First-principles data

Task: estimate the r2SCAN meta-GGA result for OsV3Hf2 (space group R-3m) (remark: doubtful: the average over energy may be far from the value at the Fermi level itself, and can even change the other way).
Answer: average DOS within approximately ±0.2 eV of the Fermi level 0.979 states/eV per atom

Q: What does HSE06 hybrid DFT give for Cd2RbCsSbAs (space group Amm2)?
A: The density ρ is 5.233 g cm⁻³, the mean nearest-neighbour (NN) spacing is 3.108 angstrom, the lattice parameter a is 9.572 angstrom, the lattice constant b is 9.574 angstrom and the lattice constant c is 17.73 angstrom.